Simulation summary

TiN (titanium nitride) [Fm$\bar{3}$m], cleavage fracture on a (100) plane decorated with W_Ti substitutional defects, 2.79 W/nm² (1 per 4 in-plane primitive cells), charge-neutral cell, cleaved between planes 2.12 Å apart, Ti and N in the outermost layer of both faces
functional: r²SCAN
remark: not checked against measurements
change in the rigid work of separation per W atom (from the pure crystal's): 0.13 eV
peak traction (in rigid separation): 33.8 GPa
relative change in the peak traction (from the pure crystal's): 5.7 %